{"compound": "Zr at the (21-31) twin boundary in hcp Ru", "system": "1 solute atom per 0.93 nm²", "method": "r²SCAN", "remark": "this method missed its lab check", "E_seg at the most favorable segregation site, relative to a substitutional site in bulk Ru (negative if bound) [eV]": -1.29}